Simulation summary

Calculations on tetragonal Ag1 Ga2 Sc3 (P4/mmm, tetragonal) with r2SCAN meta-GGA yield a DOS at E_F of 0.70 per eV per atom. Calculations on monoclinic Ge1 Ni4 Ti1 (C2/m, monoclinic) with r2SCAN meta-GGA yield a mean imaginary dielectric constant ε₂ due to interband transitions at wavelengths of 800 to 2500 nm of 37. With r2SCAN+rVV10 shifted to the HSE06 gap, we obtain for Sb2TeS2 (C2/m) a calculated optical absorption onset relative to E_g of 0.03 eV, a photon energy at which the direct absorption coefficient reaches 10 μm⁻¹ of 1.79 eV, a direct absorption coefficient at 589 nm of 22 per μm and an ideal solar cell efficiency η (thickness L = 0.5 μm, direct absorption) of 29.3 %. With r2SCAN meta-GGA, we obtain for SrNiAl3 (Pnma) a volume-normalised absorption cross-section of a small spherical particle in water over 400–700 nm of 14 μm²/μm³ and a volume-normalised absorption cross-section of a small spherical particle in water over 700–1350 nm of 6.5 μm²/μm³. With r2SCAN meta-GGA, we obtain for tetragonal Ir3 Pt1 Sb4 Sr2 (P-4m2, tetragonal) a ΔE_f of -0.6 eV per atom. Calculations on Ba3Sc2PuO9 (P-3m1) with r2SCAN meta-GGA yield a DOS effective mass m_d* of the conduction band of 18 m₀, a conduction-band effective DOS at 300 K of 1.9e+21 cm⁻³, a separation between the lowest conduction band and the next one of the same spin of 0.00 eV, an absolute energy difference between the majority- and minority-spin conduction band edges of 0.60 eV, an effective mass (holes) of 3.1 m₀ and a density-of-states mass m_d* for holes of 2.0 m₀. Calculations on triclinic C18H32Cl2CoN12O4 (P-1, triclinic) with r2SCAN+rVV10 yield a G-modulus of 5.3 GPa, a Young's modulus E of 14.2 GPa, a Poisson's ratio σ of 0.33, a crystal density of 1.52 g/cm3, a modulus of hydrostatic compression of 12.9 GPa and a universal anisotropy index A^U of 1.6. Calculations on tetragonal Ag6 Ge1 O8 Se1 (I4_1/amd, tetragonal) with r2SCAN meta-GGA yield an Ag 4d orbital occupancy per atom of 9.8, an occupied Ag 4d band centre relative to E_F of -2.94 eV, a Ge 4s orbital occupancy per atom of 0.5, an occupied Ge 4s band centre relative to E_F of -8.36 eV, a Ge 4p orbital occupancy per atom of 1.0 and an occupied Ge 4p band centre relative to E_F of -5.54 eV.